Calculated properties

Cu₃NO₃Se in R3c was studied in HLE17, where its theoretical smallest direct gap equals 0.703 eV.
Within WC, Cu₃Ta in Pmmn is found to have a density of states N(E) averaged over approximately EF ± 0.4 eV of 0.342 states/eV per atom.
Within r2SCAN meta-GGA, Ge₃Si₄C₃ in R3m (at a pressure of 1.5 GPa) is found to have a density of states N(E) averaged over approximately EF ± 0.2 eV of 0.132 states/eV per atom.
GeH₃F₂NOS in P-1 (at a pressure of 0.5 GPa) was studied in HSE06+D3, where its mass per unit volume equals 2.430 g cm⁻³, its mean NN distance equals 1.491 angstrom and its mean bond length between the Ge site and its 3 nearest neighbours equals 1.515 angstrom.
Within HSE06 hybrid DFT, In₄AuPd₂ in C2/m is found to have an atomic volume of 21.8 Å³ per atom.
Within rVV10, C₁₆H₈Br₂As₂O₂ in P2₁/c (remark: doubtful: the cells may differ in a second way, such as a distortion that only some of them made, so their differences needn't come from the stated change) is found to have a bulk modulus B0 of 16 GPa.
Ag₂KCs₃As₂ in Pm was studied in r2SCAN meta-GGA, where its directionally averaged hole effective mass (harmonic mean) equals 1.803 m_e, its Hill shear modulus equals 7.42 GPa, its Hill Young's modulus EH equals 19.68 GPa, its Poisson's ratio (Voigt–Reuss–Hill average) equals 0.325 and its speed of sound (longitudinal, polycrystalline) equals 2.467 km s⁻¹.
Within HISS, SiH2Br2 in C2/c (at 4 GPa) is found to have a theoretical smallest direct gap of 6.484 eV.
Ge4SSeTe2 in R3m (R3m order with 20% unlike pairs) was studied in PET-MAD-S 1.6 (machine-learned potential), where its atomic volume equals 25.1 Å³ per atom.
Within mBEEF, Na₂MgSiSe₄ in I-42m is found to have a conduction-band effective mass of 0.30 m_e.
CaBa₂B₂Se₆ in C2/m was studied in GLLB-SC (remark: doubtful), where its conduction-band effective mass equals 1.41 m_e.
Within DFT (PBEsol), Sc₃Te₂S₂ in C2/m is found to have a theoretical E_gap of 0.00 eV.
MnMgTeO₆ in P312 (at a pressure of 8 GPa) was studied in PBEsol+DMFT (remark: not the ground state), where its maximum PM-phase persistent d-shell moment equals 2.930 μ_B and its largest instantaneous d-shell magnetic moment equals 3.133 μ_B.
Within TPSS, HfClI₃ in P6₃mc is found to have a theoretical smallest direct gap of 3.295 eV.
Within DFT (PBEsol), MnTiO₄ in P2₁/c ((001) plane strained biaxially by +2%) is found to have a largest local magnetic moment (spin contribution) of 2.285 μ_B, a ΔE vs. the undeformed cell of 9.451 meV/atom and an average in-plane stress (tensile positive) of 7.664 GPa.
Within r2SCAN meta-GGA, Al₂Cd₃P₄ in C2/c is found to have a conduction-band effective mass of 0.34 m_e.